First-principles data

Ta₂N (P3̄1m), vacancy-mediated iridium diffusion, substitutional on the Ta site, paired with V_Ta
functional: PBEsol on r2SCAN geometries
remark: the same calculation in r2SCAN missed its lab check
Ea for diffusion at constant cv: 2.78 eV

cubic ZnTe, zinc vacancy, most stable configuration of each charge state
functional: HSE
remark: not checked against measurements
principal value of the isotropic elastic dipole tensor, P, for q = -2 and EF = E_VBM (positive = expansive): -5.0 eV

ferroelectric orthorhombic HfO₂, vacancy–zirconium complex (V_{O}–Zr_{Hf}), charge -1, spin 1/2, on the O site with 4 Hf at a mean 2.18 Å, about C1 symmetry, nucleus: O with 3 Hf at 2.11 to 2.22 Å and 1 Zr at 2.16 Å, 2.16 Å from the atom with the most spin
functional: r2SCAN on HSE06 geometries
remark: the electron may be partly the host's own; in a test radical the isotropic part was over 25% off the all-electron value
a_iso(¹⁷O): -6.16 MHz
axial component of the ¹⁷O hyperfine tensor, (A∥ − A_iso)/2: -2.54 MHz

amorphous In-Zn-O with In:Zn = 1:5, O atom (bonded to 4 Zn; 2.91 Å from the defect) at interstitial H (charge +1; as a hydroxyl; nearest metals Zn at 2.3 Å, Zn at 2.3 Å, Zn at 2.6 Å, Zn at 2.6 Å and Zn at 2.7 Å)
functional: r²SCAN
remark: not checked against measurements; a learned potential made the glass; without the cell's charged background, about 0.2 eV higher per unit of positive charge; with the core hole its sign may differ
initial-state O 1s core-level shift (CLS) from the mean O binding energy in the defect-free film: 0.18 eV
initial-state contribution to the O 1s binding energy shift, referenced to the same atom with no defect present: 0.00 eV

the aqueous equilibrium [MoO2(C2O4)(H2O)2] + C2H2O4 ⇌ [MoO2(C2HO4)2(H2O)] + H2O, ligand, in any protonation state: oxalate
functional: ωB97M-V/SMD//B3LYP-D4 with no outer waters
remark: not checked against measurements, and ωB97M-V/SMD's mean absolute error on binding constants is 9.3 log units
base-10 logarithm of the equilibrium constant at 25 °C: -1.7
ΔrG⦵(25 °C): 9.5 kJ mol⁻¹

bixbyite Y₂O₃, vacancy–calcium complex (V_{O}–Ca_{Y}), charge 0, spin 1/2, on the Y site with 6 O at a mean 2.28 Å, about C1 symmetry, nucleus: O with 4 Y at 2.25 to 2.32 Å, 4.54 Å from the atom with the most spin
functional: HSE
Np↑ − Np↓ in the atom's PAW sphere: 0.010 electrons

SiC (F-43m), O on C's site at the Si core of the 90° Shockley partial, Burgers vector 1/6⟨112⟩, line along ⟨110⟩, glide plane (111), core structure: glide set, with the double-period reconstruction, one defect per 12.3 Å of line
functional: HSE06 on r2SCAN geometries
remark: not checked against measurements
lowest-formation-energy charge state in the dislocation core, EF at midgap: 2 e
thermodynamically stable defect charge state in bulk, midgap Fermi level: 2 e
Fermi level above the bulk VBM at which the defect at the core changes between charge states +2 and +1: 1.58 eV
Fermi level above the bulk VBM at which the defect at the core changes between charge states +1 and 0: 1.59 eV
Fermi level above the bulk VBM at which the defect in the bulk changes between charge states +2 and +1: 1.88 eV
Fermi level above the bulk VBM at which the defect in the bulk changes between charge states +1 and 0: 2.18 eV

RhF6 adsorbed on Si-terminated MnP-type RhSi(011) (axes b < a < c) precovered with 10.1 F per nm², 1.58 nm² cell
functional: RPBE//rev-vdW-DF2
remark: the same calculation in rev-vdW-DF2 missed its lab check on clean surfaces; the surface itself rearranges; it may split as it lands; the layer has a lower arrangement that the search missed; may include a further rebuilding of the surface
adsorption energy, with more negative values meaning stronger binding: -3.85 eV

amorphous Ga-Zn oxide (Ga:Zn = 2:1), Ga atom (neighbours O at 1.83, 1.90, 2.00 and 2.00 Å; nearest metal Ga at 2.83 Å; 2.13 Å from the defect) at an O vacancy (charge +1; the missing O was bonded to 3 Ga; nearest metals Ga at 1.6 Å, Ga at 2.1 Å, Ga at 2.2 Å, Ga at 3.1 Å and Zn at 3.3 Å)
functional: LAK on r2SCAN geometries
remark: a learned potential made the glass; this form is never the stable one in HSE06
l = 0 component of the spin population in the atom's PAW augmentation sphere: 0.013 electrons
np↑ − np↓ within the atomic PAW sphere: 0.032 electrons
on-site d spin population (PAW sphere): 0.013 electrons

reaction AlH(hfac)* → Al(hfac)* + H* on Cu(111), hfac: hexafluoroacetylacetonate
functional: harmonic transition-state theory on r2SCAN+rVV10//rev-vdW-DF2
remark: the same calculation in rev-vdW-DF2 missed its lab check on barriers
log10 k_fwd (s⁻¹) at 200 °C: 11.8
log10 k_fwd (s⁻¹) at 300 °C: 12.1
log10 k_fwd (s⁻¹) at 400 °C: 12.3
lg(k_rev/s⁻¹) at 300 °C, site-normalised, unit coverages: 11.2

beta-Si3N4 (P63/m), Nb on Si's site, charge -1, spin 1, about Cs symmetry, nucleus: Nb with 5 N at 1.96 to 2.60 Å, part of the defect and with the most spin
functional: HSE
remark: transition-metal guests' couplings missed their lab check; much of the isotropic part may be the PAW potential's error; the PAW potential put a test molecule's isotropic part far off; the orbital term is left out, and may be large
smallest-magnitude ⁹³Nb A-tensor eigenvalue: -125 MHz
principal component of A(⁹³Nb) with the second-largest absolute value: -207 MHz
largest-magnitude principal value of the ⁹³Nb hyperfine tensor: -247 MHz
core-polarization contribution to the ⁹³Nb isotropic hyperfine coupling constant: -36.5 MHz

bare Pt(111), C atom (in C4H10AlO; bonded to 3 H and Al) of the adsorbed product of the step AlMe2(OiPr) → AlMe(OiPr)* + Me*, coverage 0.94 per nm²
functional: RPBE ΔSCF on r2SCAN+rVV10 geometries
remark: its lab check passed, but had no case like this; the program warned about the relaxation's electronic state; the product may have lower forms
binding energy of the C 1s photoemission line (zero at the Fermi level, calibrated using one measured line): 283.01 eV

surface reaction of adsorbed NH₃ with adsorbed I, giving adsorbed NH₂ and HI, on the mixed Ni/Si-terminated (010) face of NiSi with axes ordered b < a < c
functional: harmonic transition-state theory on r2SCAN+rVV10//rev-vdW-DF2
remark: the same calculation in rev-vdW-DF2 missed its lab check on barriers
lg(kf/s⁻¹) at 200 °C, site-normalised, unit coverages: -3.2
lg(kf/s⁻¹) at 300 °C, site-normalised, unit coverages: -0.3
lg(kf/s⁻¹) at 400 °C, site-normalised, unit coverages: 1.8
lg(k_rev/s⁻¹) at 300 °C, site-normalised, unit coverages: 11.1

Ti_i in amorphous Si₂N₂O, defect charge +1, EF at mid-gap, mean over cells (lowest-energy site in each)
functional: PBEsol on r2SCAN geometries
remark: not checked against measurements; a learned potential made the glass; the guest binds to a flaw of the glass in some cells; the glass settled further in some cells
solution energy relative to bulk Ti: -0.36 eV
dissolution energy with respect to a free Ti atom: -6.18 eV

Zr(CH3)Cp adsorbed on Al-terminated D023-ZrAl3(110)
functional: optB88-vdW//rev-vdW-DF2
remark: the same calculation in rev-vdW-DF2 missed its lab check
formation energy referenced to solid Zr and gas-phase CH₄ and H₂: 3.77 eV

a single O adatom on bare TiC(100)
functional: RPBE
remark: the same calculation in r2SCAN+rVV10 missed its lab check on barriers
adatom migration barrier for hopping in the most favorable direction: 1.372 eV